Calculated properties

- barium strontium molybdenum oxide (BaSrMo₂O₆) (P4/mmm, #123), under biaxial strain of -1% in the (110) plane: PBEsol ⟨σ∥⟩ (tension positive) -3.672 GPa
- strontium copper cobalt nitride (Sr₄CuCoN₄) (C2/m, #12), under biaxial strain of +0.5% in the (001) plane: PBEsol (remark: doubtful) ⟨σ∥⟩ (tension positive) 0.760 GPa
- indium aluminum gallium oxide (In₂AlGaO₆) (R3, #146), -3% biaxial (0001) strain at constant perpendicular cell length: PBE ⟨σ∥⟩ (tension positive) -16.06 GPa
- Ge3 N8 Si3 (P6̄, #174), under biaxial strain of -1.5% in the (0001) plane: PBEsol ⟨σ∥⟩ (tension positive) -7.029 GPa
- S1 Se3 Sn4 (Pm3̄m, #221), under biaxial strain of +3.6% in the (111) plane: PBE ⟨σ∥⟩ (tension positive) 2.431 GPa
- tungsten sulfide (WS₃) (Pm3̄m, #221), under biaxial strain of +2.4% in the (111) plane: r2SCAN ⟨σ∥⟩ (tension positive) 2.879 GPa
- ScInN2 (R-3m), +3% biaxial strain in the (10-10) plane: PBEsol ⟨σ∥⟩ (tension positive) 10.20 GPa
- Ag-Cu-Al compound Ag₃CuAl₈ (C222, #21), under biaxial strain of +0.8% in the (001) plane: r2SCAN ⟨σ∥⟩ (tension positive) 1.114 GPa
- β-Sn3N4 (P63/m), -3% biaxial strain in the (0001) plane: r2SCAN ⟨σ∥⟩ (tension positive) -6.980 GPa
- Ge2 N4 Si1 (I4̄2d, #122), -2.25% biaxial (100) strain at constant perpendicular cell length: r2SCAN ⟨σ∥⟩ (tension positive) -12.10 GPa
- B-Ta₂O₅ (C2/c, #15), under biaxial strain of +2.4% in the (001) plane: r2SCAN ⟨σ∥⟩ (tension positive) 6.564 GPa
- Ge1 Pt2 Si1 (Pmma, #51), under biaxial strain of -1% in the (001) plane: r2SCAN ⟨σ∥⟩ (tension positive) -2.565 GPa
- kesterite Cu2ZnSnSe4 (I-4), -1.5% biaxial strain in the (001) plane: PBEsol (remark: doubtful) ⟨σ∥⟩ (tension positive) -1.198 GPa
- Ge1 Sn2 Te3 (P3̄m1, #164), under biaxial strain of +2% in the (112̄0) plane: PBE ⟨σ∥⟩ (tension positive) 1.675 GPa
- Cr3FeO6 (R3), -1% biaxial strain in the (0001) plane: PBE ⟨σ∥⟩ (tension positive) -2.737 GPa
- HfSiC2 (R3m), +3% biaxial strain in the (0001) plane, other dimensions held: PBEsol ⟨σ∥⟩ (tension positive) 10.49 GPa
- Se1 Sn4 Te3 (P4/mmm, #123), under biaxial strain of -1.5% in the (001) plane: PBEsol ⟨σ∥⟩ (tension positive) -2.369 GPa
- Pr-Y-Al compound PrYAl₄ (F4̄3m, #216), under biaxial strain of -2% in the (001) plane: PBE ⟨σ∥⟩ (tension positive) -3.635 GPa
- In-Sn compound In₅Sn (R32, #155), under biaxial strain of +2% in the (0001) plane: PBE+SOC ⟨σ∥⟩ (tension positive) 0.664 GPa
- SrCaTi2O6 (Cmmm), +2% biaxial strain in the (001) plane: r2SCAN ⟨σ∥⟩ (tension positive) 6.191 GPa
- cubic BaF2 (Fm-3m), -3% biaxial strain in the (110) plane, other dimensions held: PBE ⟨σ∥⟩ (tension positive) -4.324 GPa
- lutetium ruthenium boride (LuRuB) (P6̄2m, #189), under biaxial strain of +1% in the (0001) plane: PBEsol ⟨σ∥⟩ (tension positive) 2.735 GPa
- high tridymite (SiO₂), under biaxial strain of +2% in the (0001) plane: PBEsol ⟨σ∥⟩ (tension positive) 5.501 GPa
- NiAl2In (P2/m), +2.4% biaxial strain in the (001) plane, other dimensions held: PBE ⟨σ∥⟩ (tension positive) 3.563 GPa